First-principles data

Formula & Space group & Case & Method & Result \\
\hline
LaYCu$_2$Sb$_4$ & P4mm & +2.4% axial strain along [100] at fixed cross-section & r2SCAN meta-GGA & electronic density of states near the Fermi level (within about 0.2 eV) 0.315 states/eV per atom; strain energy 5.436 meV per atom; uniaxial stress σ (positive in tension) 2.917 GPa \\
YCI & - & nanosheet, in-plane uniaxial ε = +4.5%, ⊥ shortest lattice translation & GGA-PBEsol & electronic density of states near the Fermi level (within about 0.2 eV) 0.306 states/eV per atom \\